formula & space group & case & functional & remark & result \\
\hline
gaseous SiBr3 & - & name: tribromosilyl radical & binary-encounter-Bethe (BEB) theory on Hartree-Fock orbitals with an ωB97M-V threshold & this method missed its lab check & peak total electron-impact ionisation cross-section 14.4 Å² \\
reaction Al(dmap)(CH3)2* → Al(dmap)(CH3)* + CH3* on Al/Cu-terminated η2-CuAl(001) (axes b < c < a) & - & dmap: 1-dimethylamino-2-propoxide & optB88-vdW//rev-vdW-DF2 & this method puts whole depositions too far uphill & reaction energy with each species adsorbed separately -0.32 eV \\
NbB2 & P6/mmm & Fe migration by the vacancy mechanism, on Nb's site, paired with a vacancy of Nb & r2SCAN & - & QTAIM (Bader) net atomic charge of Fe at the saddle point 0.48 e; transition-state iron magnetic moment 2.11 μB; relaxation volume at the saddle point -0.5 Å^3; shortest Fe–B separation in the transition-state geometry 2.11 Å; shortest Fe–Nb separation in the transition-state geometry 2.54 Å \\
the reaction RhCl3* → RhCl2* + Cl* on Al/Rh-terminated RhAl(110) precovered with 3.0 CH3CH(CH2)CH3 per nm² & - & 1.01 nm² cell & harmonic transition-state theory on rev-vdW-DF2 & this method missed its lab check on clean surfaces' barriers; the layer rearranges into a higher form than its reference, and a lower one may exist; may be too fast, as any rise to the separated fragments isn't counted & log10 of the probability of reaction per impinging gas molecule at 300 °C, provided the layer does not block it 0.0 \\
MgZn$_{3}$Se$_{4}$ & P$\bar{4}$3m & La incorporated on the Zn sublattice (La$_{\mathrm{Zn}}$), ordered alloy, under the most favorable growth conditions for the defect, Δμ_La = -3.31 eV and Δμ_Zn = -0.01 eV relative to the elemental phases & r²SCAN with HSE06 band edges + a hydrogenic model with r²SCAN's band mass & not converged with the cell's size; not checked against measurements & defect formation energy of the 0 charge state for E$_{F}$ at the valence band edge 2.65 eV \\
the reaction SiH2I2* → SiH2I* + I* on Ni-terminated δ-Ni2Si(100) (axes b < a < c) precovered with 5.7 I per nm² & - & 1.05 nm² cell & harmonic transition-state theory on rev-vdW-DF2 & this method missed its lab check on clean surfaces' barriers; an adsorbed state may be short-lived; a lower path, on which other bonds change too, may exist & log10(k$_{f}$/s⁻¹) at 200 °C 3.1; log10(k$_{f}$/s⁻¹) at 300 °C 4.8; log10(k$_{f}$/s⁻¹) at 400 °C 5.9; log10 of the backward rate constant in site⁻¹ s⁻¹ at 300 °C and unit coverages 2.9 \\
gaseous IrH(EtCp)(NH2)(CO) & - & - & ωB97X-D3(BJ) & - & electric dipole moment 2.52 D \\
Bi_2 cluster on monolayer MoSe$_{2}$ & - & lowest total energy among the structures sampled, no cluster-surface reaction & rev-vdW-DF2 & the same calculation in r2SCAN+rVV10 missed its lab check & E$_{b}$/n relative to isolated adatoms (positive = attractive) 1.28 eV; energy required to detach a single atom from the cluster onto the bare surface as an isolated adatom 2.57 eV; cluster binding energy per atom with respect to atoms in vacuum (> 0 if bound) 1.69 eV \\
rhodium (Rh) & Fm$\bar{3}$m & brittle cleavage along a (111) sheet of Cd solutes occupying Rh lattice sites, 4.0 Cd atoms/nm² (1 per 4 primitive surface cells), charge-neutral supercell, cleaved between atomic layers 2.19 Å apart & r²SCAN+rVV10 on r²SCAN geometries & the same calculation in r2SCAN missed its lab check; r2SCAN probably overstates the clean faces' magnetism & change in relaxed work of separation per Cd atom (bulk-to-surface segregation energy, negative if embrittling) -1.22 eV; relative change in relaxed work of separation with respect to the pure crystal -14.6 % \\
uncovered (110) face of tantalum & - & W atom (in C5O5W; bonded to 5 C, and to 2 Ta of the surface) of reacted W(CO)6 (split into C5O5W (on Ta) and CO (on Ta)), surface concentration Γ = 0.81 nm⁻² & RPBE ΔSCF on r²SCAN+rVV10 geometries & its lab check passed, but had no case like this; its calibration, in a metal, may not carry over; other products may be lower; less sure for a transition metal in a compound & W 4f7/2 core-level binding energy relative to E$_{F}$ (calibrated against one experimental peak) 31.24 eV \\
amorphous In-Ga-Zn-O (In:Ga:Zn = 1:1:4) & - & Zn atom (bonded to 4 O; to 3 O without the defect; 2.59 Å from the defect) at an O vacancy holding two H (charge +2; as one H on metal and a hydroxyl; the missing O was bonded to 1 In, 1 Ga and 2 Zn; nearest metals Ga at 1.9 Å, Zn at 2.0 Å, In at 2.6 Å, Ga at 3.3 Å and Zn at 3.5 Å) & HSE06 on r²SCAN geometries & such values missed their lab check; a learned potential made the glass; the structure isn't a minimum in HSE06 & C_Q(⁶⁷Zn) -28.5 MHz \\
reaction TaCl$_{4}$Br(g) + e⁻ → TaCl$_{4}$⁺(g) + Br(g) + 2e⁻ & - & - & CCSD(T)//ωB97X-D3(BJ) & not checked against measurements & 0 K thermochemical threshold energy 10.05 eV \\
loss of a C atom from CCHCHCCCHCHC* to the Ir(100) surface, leaving CHCHCCCHCHC* + C* & - & - & RPBE//rev-vdW-DF2 & not checked against measurements & reaction energy with each species adsorbed separately -0.43 eV \\
amorphous Ga-Zn mixed oxide with a molar Ga-to-Zn ratio of 5:1 & - & O atom (of a hydroxyl; neighbours Ga at 1.99 Å (which has 5 O), Zn at 2.09 Å (5 O); H at 0.974 Å; 0.97 Å from the defect) at interstitial H (charge -1; as a hydroxyl; nearest metals Ga at 2.5 Å, Ga at 2.5 Å, Ga at 2.5 Å, Zn at 2.6 Å and Ga at 3.2 Å) & LAK ΔSCF on r²SCAN geometries & a learned potential made the glass; metals trap two of the electrons; without the cell's charged background, about 0.2 eV higher per unit of positive charge & O 1s BE shift vs. mean O BE of the defect-free film 0.72 eV \\
aqueous cleavage of the Si-Sb bond of SiH2(OH)-SbH2 (a cluster model of antimony-doped silicon) by OH⁻ with N(CH3)4⁺ & - & 3 extra explicit H2O, [preassociated etchant] = 1 M, direct route, no adduct & r²SCAN-D4/SMD//B3LYP-D4 & this method missed its lab check & Gibbs free energy of association of the separated reactants into the reactant complex at 25 °C -20.1 kJ/mol; Gibbs energy of the first transition state relative to the separated reactants (Si-O forms, Si-Sb breaks and 2 H transfers, 25 °C) 33.1 kJ/mol; ΔG(INT) relative to isolated reactants (bond cleaved, new group on central atom, T = 25 °C) -48.2 kJ/mol; G(TS2) − G(separated reactants) for H transfer at 25 °C -37.5 kJ/mol; free energy of the product complex with respect to the isolated reactants at 25 °C -78.0 kJ/mol \\
amorphous Ga-Zn mixed oxide with a molar Ga-to-Zn ratio of 1:5 & - & Zn atom (neighbours O at 1.90, 1.94 and 2.01 Å; nearest metal Ga at 2.86 Å; 1.89 Å from the defect) at an O vacancy holding one H (charge 0; as H on metal; the missing O was bonded to 1 Ga and 2 Zn; nearest metals Ga at 1.6 Å, Zn at 1.9 Å, Zn at 1.9 Å, Zn at 2.9 Å and Ga at 3.2 Å) & LAK on r²SCAN geometries & a learned potential made the glass; it may ionize in a larger cell; this form is never the stable one in HSE06 & site-projected s spin magnetisation (PAW sphere) 0.027 electrons; spin-up minus spin-down p occupancy of the atom's PAW sphere 0.035 electrons; spin-up minus spin-down d occupation in the atom's PAW sphere 0.010 electrons \\
clean Si$_{0.5}$Ge$_{0.5}$(001)-2×1 slab & - & band of the wag of AsH2 bonded to Si (one mode per cell) at the reacting site after the step AsH3(g) → AsH2* + H* (at the two atoms of one dimer (bare Si and bare Si)), cell area 2.5 nm² & r²SCAN+rVV10 & not checked against measurements; the product may have lower forms & IR intensity per cell with the field normal to the surface 4.0 km/mol \\
HCHO(ads) → CH$_{2}$(ads) + O(ads) on Mo(110) at a CH$_{2}$CHCHCH$_{2}$ precoverage of 1.8 nm⁻² & - & surface cell area 1.12 nm² & rev-vdW-DF2 & this method missed its lab check on clean surfaces' barriers; the layer has a lower arrangement that the search missed; any barrier to entering the layer is left out & transition-state energy relative to the gas-phase reactant -1.98 eV \\
carbon (C) & Fd$\bar{3}$m & defect pair of a substitutional S dopant and the H interstitial (S$_{\mathrm{C}}$–H$_{\mathrm{i}}$), total magnetic moment 0 μB for q = +1 and 1 μB for q = 0 & r2SCAN & this method missed its lab check & transition level ε(+1/0) measured from the VBM 3.39 eV; transition level ε(+1/0) measured down from the CBM 0.97 eV \\
amorphous In-Ga oxide (In:Ga = 3:1) & - & In atom (bonded to 5 O at 2.09 to 2.20 Å), defect-free, quenched sample 8 & r²SCAN with semicore states & such values missed their lab check, which had only other elements; a learned potential made the glass & C_Q(¹¹⁵In) -186 MHz \\
ruthenium aluminide (RuAl) & Pm$\bar{3}$m & Cd solute, Δμ$_{i}$ ≤ 0 and vacancy E$_{f}$ ≥ 0 as the only bounds on the rich limits, no limits from other compounds & r2SCAN & this method missed its lab check; this route is in doubt & equilibrium activation energy for diffusion by the Ru vacancy mechanism, relative to its most stable site (Ru-rich limit) 3.89 eV; equilibrium activation energy for diffusion by the Al vacancy mechanism, relative to its most stable site (Ru-rich limit) 6.20 eV; equilibrium activation energy for diffusion by the Ru vacancy mechanism, relative to its most stable site (Al-rich limit) 2.47 eV; equilibrium activation energy for diffusion by the Al vacancy mechanism, relative to its most stable site (Al-rich limit) 10.48 eV \\
gaseous TiH4 & - & name: titanium tetrahydride & binary-encounter-Bethe (BEB) theory on G0W0 levels//ωB97X-D3(BJ) & not checked against measurements & σ$_{ion}$ (total, electron impact, 12 eV) 0.154 Å²; σ$_{ion}$ (total, electron impact, 15 eV) 1.26 Å²; σ$_{ion}$ (total, electron impact, 20 eV) 2.85 Å²; σ$_{ion}$ (total, electron impact, 30 eV) 4.63 Å²; σ$_{ion}$ (total, electron impact, 50 eV) 5.74 Å²; σ$_{ion}$ (total, electron impact, 70 eV) 5.90 Å² \\
vanadium carbide (VC) & Fm$\bar{3}$m & B$_{\mathrm{i}}$ migration, in 1 bar B$_{2}$H$_{6}$ + 1 bar H$_{2}$, dilute limit assumed, compound phases excluded & PBEsol + harmonic transition-state theory on rescaled r²SCAN geometries and vibrations & not checked against measurements; run without spin, though r2SCAN would give the crystal moments & log₁₀ of the permeability Φ (atoms m⁻¹ s⁻¹) at 100 °C -26.3; log₁₀ of the permeability Φ (atoms m⁻¹ s⁻¹) at 400 °C -2.2 \\
isolated Pt adatom on Ag(111) under 3% biaxial compressive strain & - & - & RPBE & not checked against measurements & minimum activation energy for surface diffusion by hopping 0.047 eV \\